When ScPbPBr₂ in P-6m2, hexagonal is calculated with LAK (remark: doubtful: it includes the strain energy of another functional's geometry), the heat of formation is -0.9 eV per atom.
When Ba₃Ca in Pm-3m, cubic is calculated with r2SCAN meta-GGA, the heat of formation is 0.0 eV per atom.
When Mg₂GaAl₃O₈ in Cm, monoclinic is calculated with MACE-MPA-0 (machine-learned potential), the heat of formation is -2.7 eV per atom.
We ran optB88-vdW on SnSi₂CGe₂ in P3m1, trigonal (remark: doubtful: it includes the strain energy of another functional's geometry) and found that its heat of formation is 0.4 eV per atom.
We ran PET-OMat-S (machine-learned potential) on RhCo2Ni in P4/mmm and found that its heat of formation is 0.1 eV per atom.
We ran LAK on RuNi₃Si₈ in R-3m, rhombohedral (remark: doubtful: it includes the strain energy of another functional's geometry) and found that its heat of formation is -0.2 eV per atom.
We ran DFT (PBE) on InGa₃Sb₄ in Amm2, orthorhombic (remark: doubtful: it includes the strain energy of another functional's geometry) and found that its heat of formation is -0.1 eV per atom.
When Hf₂GeSiO₈ in Pmmm, orthorhombic is calculated with DFT (PBE), the heat of formation is -2.6 eV per atom.